First-principles data

crystal; case; theory; energy relative to the unstrained cell [meV/atom]; mean in-plane stress, positive in tension [GPa]
rock salt TiN; -0.5% biaxial strain in the (110) plane; GFN1-xTB (tight binding); 0.383; -1.915